Calculated properties

When ordered GdGe0.5Si0.5 [Amm2] (biaxially strained by -0.8% in the (001) plane) is calculated with PET-OMat-S (machine-learned potential), the strain energy is 1.578 meV per atom and the mean in-plane stress (negative in compression) is -1.366 GPa.
When HfTi2V2N5 [R3m] (+1.6% biaxial strain in the (0001) plane, other dimensions held) is calculated with SevenNet-l3i5 (machine-learned potential), the strain energy is 10.77 meV per atom and the mean in-plane stress (negative in compression) is 10.49 GPa.
We ran PET-OMat-S (machine-learned potential) on Pt3Pd3GeSi2 [P-62m] (biaxially strained by +2.4% in the (0001) plane) and found that its strain energy is 8.951 meV per atom and its mean in-plane stress (negative in compression) is 3.408 GPa.
We ran DFT (PBEsol) on Fe3N [P6_322] (biaxially strained by +1% in the (11-20) plane) (remark: doubtful) and found that its strain energy is 2.142 meV per atom.
We ran PET-OMat-S (machine-learned potential) on ordered SrZr0.5Ti0.5O3 [I4/m] (biaxially strained by -3% in the (110) plane) and found that its strain energy is 27.64 meV per atom and its mean in-plane stress (negative in compression) is -11.75 GPa.
We ran PET-OMat-S (machine-learned potential) on MgSc2Ga2 [P4/mbm] (biaxially strained by +0.5% in the (001) plane) (remark: doubtful: it relaxed to a cell whose proportions differ from the given one's by over 8%) and found that its strain energy is 0.262 meV per atom and its mean in-plane stress (negative in compression) is 0.418 GPa.
When SrAuAs [P6_3/mmc] (biaxially strained by +3% in the (10-10) plane) is calculated with r2SCAN meta-GGA, the strain energy is 15.13 meV per atom and the mean in-plane stress (negative in compression) is 3.058 GPa.
We ran Vashishta (force field) on zinc-blende InP (biaxially strained by +2% in the (001) plane) and found that its strain energy is 5.756 meV per atom and its mean in-plane stress (negative in compression) is 1.790 GPa.